DFT results

I-Cu2WS4 [I-42m], compare: mixture; RPBE against the same mixture; RPBE formation energy with respect to the mixture of competing phases: -70 meV per atom
monoclinic AuCs<sub>5</sub>Te<sub>2</sub> [C2/c]; PBE; ΔE<sub>f</sub>: -0.8 eV per atom
hexagonal BiPb<sub>3</sub>Zr<sub>5</sub> [P6<sub>3</sub>/mcm], no spin; r2SCAN; ΔE<sub>f</sub>: -0.4 eV per atom
VW2AlB4 [Pmmm], no spin; r2SCAN; K<sub>0</sub>: 282 GPa
γ-BeCu; r2SCAN+rVV10; ΔE<sub>f</sub>: -0.1 eV per atom
Zr2Pt3Ga2 [P63/mmc]; PBE; K<sub>0</sub>: 162 GPa
tetragonal Ga<sub>6</sub>Ir<sub>7</sub>Mn<sub>2</sub>Li<sub>5</sub> [P-4m2]; PBE; calculated band gap: 0.0 eV
hexagonal MoLiRb<sub>2</sub>Cl<sub>6</sub> [P-6m2]; r2SCAN+U+rVV10; V/N: 26 Å3/atom
tetragonal Nb<sub>5</sub>Li<sub>11</sub>Na<sub>4</sub>O<sub>20</sub> [I-4]; HSE06; ΔE<sub>f</sub>: -2.4 eV per atom
rhombohedral MoWCa<sub>6</sub>O<sub>12</sub> [R-3]; G0W0 from r2SCAN, before the exciton; calculated G0W0 band gap without excitonic effects: 4.74 eV
Cs2NaMnCl6 [I4/mmm]; r2SCAN+U; max. atomic moment: 3.80 μ_B; magnetization: 0.17 T; magnetic energy difference ΔE = E<sub>other</sub> − E<sub>FM</sub> (lowest-energy other order): 5 meV per magnetic atom
hexagonal OsTiP [P-62m]; r2SCAN+rVV10; net magnetization: 0.0 μB/atom